Simulation summary

r2SCAN meta-GGA run on NaInO2 (space group R-3m) finished: D_calc = 5.70 g/cm3, formation energy ΔEcp relative to the most competing phases = -171 meV atom⁻¹, cohesive energy per atom = 4.17 eV/atom
r2SCAN meta-GGA run on SnMgCu₂S₄ (space group Pmn2₁) finished: D_calc = 4.01 g/cm3, formation energy ΔEcp relative to the most competing phases = 22 meV atom⁻¹, cohesive energy per atom = 3.80 eV/atom
r2SCAN+rVV10 run on LuTlTe₂ (space group R-3m) finished: D_calc = 7.94 g/cm3, formation energy ΔEcp relative to the most competing phases = -51 meV atom⁻¹, cohesive energy per atom = 4.12 eV/atom; vs measured: density 7.73 g/cm³ (α-NaFeO2 type, X-ray density)
r2SCAN meta-GGA run on marcasite-type RuP₂ (space group Pnnm) finished: D_calc = 6.19 g/cm3, formation energy ΔEcp relative to the most competing phases = -76 meV atom⁻¹, cohesive energy per atom = 5.05 eV/atom; vs measured: density 6.256 g/cm³ (loellingite, 298 K)